With HSE06 ΔSCF on r2SCAN geometries, we obtain for an In atom (neighbours O at 2.05, 2.09, 2.16, 2.30, 2.36 and 2.42 Å; nearest metal Zn at 3.00 Å) in InGaZnO₄ quenched into the amorphous state at 3 K ps⁻¹ (defect-free, quenched sample 3) (remark: not checked against measurements; a learned potential made the glass) an In 3d core-level shift (CLS) from the mean In binding energy in the pristine film of -0.06 eV.